With DFT-r2SCAN, we obtain for Ca$_{2}$MgAsN (space group P4/mmm) a c$_{44}$ of 67.30 GPa, a VRH Poisson's ratio of 0.171, a v$_{L}$ (polycrystal) of 6.833 km/s, a polycrystalline transverse sound velocity of 4.306 km/s and a θ$_{D}$ from elastic constants of 527.3 K.

Calculations on NaLiHfTeO$_{6}$ (space group R3) with SevenNet-l3i5 (machine-learned potential) yield a c$_{44}$ of 11.04 GPa, a VRH Poisson's ratio of 0.323, a v$_{L}$ (polycrystal) of 4.139 km/s, a polycrystalline transverse sound velocity of 2.116 km/s and a θ$_{D}$ from elastic constants of 301.1 K.

With MACE-MPA-0 (machine-learned potential), we obtain for SnGeSe$_{4}$ (space group P$\bar{4}$2c) a c$_{44}$ of 13.65 GPa, a VRH Poisson's ratio of 0.297, a v$_{L}$ (polycrystal) of 2.552 km/s, a polycrystalline transverse sound velocity of 1.371 km/s and a θ$_{D}$ from elastic constants of 145.7 K.

With PET-MAD-S 1.6 (machine-learned potential), we obtain for Hf$_{2}$Se$_{3}$ (space group R$\bar{3}$) a c$_{44}$ of 60.98 GPa, a VRH Poisson's ratio of 0.228, a v$_{L}$ (polycrystal) of 4.048 km/s, a polycrystalline transverse sound velocity of 2.402 km/s and a θ$_{D}$ from elastic constants of 278.4 K.

Calculations on WCo$_{2}$Zn (space group P4/mmm) with SevenNet-l3i5 (machine-learned potential) (remark: doubtful: it relaxed to a cell whose proportions differ from the given one's by over 8%) yield a c$_{44}$ of 93.42 GPa, a VRH Poisson's ratio of 0.370, a v$_{L}$ (polycrystal) of 5.667 km/s, a polycrystalline transverse sound velocity of 2.575 km/s and a θ$_{D}$ from elastic constants of 371.5 K.

With PET-OMat-S (machine-learned potential), we obtain for Ti$_{4}$MoC$_{2}$N$_{3}$ (space group R3m) a c$_{44}$ of 177.5 GPa, a VRH Poisson's ratio of 0.260, a v$_{L}$ (polycrystal) of 8.890 km/s, a polycrystalline transverse sound velocity of 5.063 km/s and a θ$_{D}$ from elastic constants of 779.6 K.

With PET-OMAD-S (machine-learned potential), we obtain for Mg$_{2}$RuGa (space group P6$_{3}$/mmc) a c$_{44}$ of 42.34 GPa, a VRH Poisson's ratio of 0.312, a v$_{L}$ (polycrystal) of 5.155 km/s, a polycrystalline transverse sound velocity of 2.692 km/s and a θ$_{D}$ from elastic constants of 346.9 K.

Calculations on RbAgF$_{6}$ (space group R$\bar{3}$) with PET-MAD-S 1.6+D3(BJ) (machine-learned potential) yield a c$_{44}$ of 4.52 GPa, a VRH Poisson's ratio of 0.329, a v$_{L}$ (polycrystal) of 2.926 km/s, a polycrystalline transverse sound velocity of 1.476 km/s and a θ$_{D}$ from elastic constants of 199.3 K.

Calculations on Al$_{6}$NP$_{4}$As (space group P3m1) with GFN1-xTB (tight binding) yield a c$_{44}$ of 26.79 GPa, a VRH Poisson's ratio of 0.303, an empirically estimated Vickers hardness of 4.892 GPa, a v$_{L}$ (polycrystal) of 6.658 km/s, a polycrystalline transverse sound velocity of 3.538 km/s and a θ$_{D}$ from elastic constants of 433.4 K.

Calculations on Al$_{3}$N$_{2}$As (space group I$\bar{4}$m2) with PET-OMAD-S (machine-learned potential) yield a c$_{44}$ of 84.96 GPa, a VRH Poisson's ratio of 0.326, an empirically estimated Vickers hardness of 8.077 GPa, a v$_{L}$ (polycrystal) of 7.478 km/s, a polycrystalline transverse sound velocity of 3.798 km/s and a θ$_{D}$ from elastic constants of 529.4 K.

Calculations on Ba2Cu3 (space group R-3m) with MACE-MPA-0 (machine-learned potential) yield a c$_{44}$ of 17.35 GPa, a VRH Poisson's ratio of 0.285, a v$_{L}$ (polycrystal) of 2.894 km/s, a polycrystalline transverse sound velocity of 1.587 km/s and a θ$_{D}$ from elastic constants of 170.3 K.

With MACE-MPA-0 (machine-learned potential), we obtain for Cu$_{4}$FeAl$_{5}$ (space group P4/mmm) a c$_{44}$ of 68.11 GPa, a VRH Poisson's ratio of 0.347, a v$_{L}$ (polycrystal) of 5.667 km/s, a polycrystalline transverse sound velocity of 2.744 km/s and a θ$_{D}$ from elastic constants of 392.3 K.

Calculations on L12 TaCo$_{3}$ (space group Pm$\bar{3}$m) with DFT-r2SCAN yield a c$_{44}$ of 188.8 GPa, a VRH Poisson's ratio of 0.259, a v$_{L}$ (polycrystal) of 6.116 km/s, a polycrystalline transverse sound velocity of 3.487 km/s and a θ$_{D}$ from elastic constants of 508.4 K.

Calculations on Ta$_{6}$PdAu (space group P4/mmm) with PET-OMAD-S (machine-learned potential) yield a c$_{44}$ of 78.70 GPa and a VRH Poisson's ratio of 0.369.

Calculations on Y4CuZnGa2 (space group R-3m) with PET-OMat-S (machine-learned potential) yield a c$_{44}$ of 30.52 GPa, a VRH Poisson's ratio of 0.271, a v$_{L}$ (polycrystal) of 4.361 km/s, a polycrystalline transverse sound velocity of 2.443 km/s and a θ$_{D}$ from elastic constants of 286.9 K.

Calculations on KAgMnCl$_{6}$ (space group P312) with MACE-MPA-0 (machine-learned potential) yield a c$_{44}$ of 4.44 GPa, a VRH Poisson's ratio of 0.318, a v$_{L}$ (polycrystal) of 2.607 km/s, a polycrystalline transverse sound velocity of 1.345 km/s and a θ$_{D}$ from elastic constants of 144.3 K.

Calculations on In$_{6}$GaAs$_{7}$ (space group R3) with SevenNet-l3i5+D3(BJ) (machine-learned potential) yield a c$_{44}$ of 20.16 GPa, a VRH Poisson's ratio of 0.323, an empirically estimated Vickers hardness of 3.383 GPa, a v$_{L}$ (polycrystal) of 3.952 km/s, a polycrystalline transverse sound velocity of 2.021 km/s and a θ$_{D}$ from elastic constants of 222.7 K.

With DFT-PBEsol, we obtain for C15 PuPt$_{2}$ a c$_{44}$ of 98.64 GPa, a largest on-site spin moment of 4.958 μ_B, a VRH Poisson's ratio of 0.298, a v$_{L}$ (polycrystal) of 3.975 km/s, a polycrystalline transverse sound velocity of 2.130 km/s and a θ$_{D}$ from elastic constants of 268.8 K.

With DFT-PBEsol, we obtain for Ba$_{2}$CoPO$_{6}$ (space group Fm$\bar{3}$m) (lattice parameters set to Sr$_{2}$CoPO$_{6}$ values) a c$_{44}$ of 156.9 GPa, a largest on-site spin moment of 2.784 μ_B, a VRH Poisson's ratio of 0.303, a v$_{L}$ (polycrystal) of 7.324 km/s, a polycrystalline transverse sound velocity of 3.891 km/s and a θ$_{D}$ from elastic constants of 592.1 K.

Calculations on AlB2-type NbB$_{2}$ with CHGNet 0.3.0 (machine-learned potential) yield a c$_{44}$ of 70.30 GPa, a VRH Poisson's ratio of 0.417, a v$_{L}$ (polycrystal) of 7.273 km/s, a polycrystalline transverse sound velocity of 2.739 km/s and a θ$_{D}$ from elastic constants of 438.1 K. As measured, it has a Debye temperature of 606 K (calorimetric, low-temperature heat capacity).

With DFT-r2SCAN, we obtain for Ta3RhFe2Al3 (space group P-62m) a c$_{44}$ of 125.2 GPa, a VRH Poisson's ratio of 0.320, a v$_{L}$ (polycrystal) of 5.505 km/s, a polycrystalline transverse sound velocity of 2.835 km/s and a θ$_{D}$ from elastic constants of 387.0 K.

With PET-MAD-S 1.6 (machine-learned potential), we obtain for Ti$_{6}$Ge$_{2}$Pt (space group P$\bar{6}$2m) a c$_{44}$ of 83.08 GPa, a VRH Poisson's ratio of 0.293, a v$_{L}$ (polycrystal) of 5.526 km/s, a polycrystalline transverse sound velocity of 2.991 km/s and a θ$_{D}$ from elastic constants of 390.3 K.

With r2SCAN+D3(BJ), we obtain for CS$_{2}$ (space group Pa$\bar{3}$) a c$_{44}$ of 4.12 GPa and a VRH Poisson's ratio of 0.296.

With MACE-MPA-0 (machine-learned potential), we obtain for Ca2ScPd4Ge3 (space group P-4m2) a c$_{44}$ of 24.28 GPa, a VRH Poisson's ratio of 0.367, a v$_{L}$ (polycrystal) of 4.087 km/s, a polycrystalline transverse sound velocity of 1.874 km/s and a θ$_{D}$ from elastic constants of 232.7 K.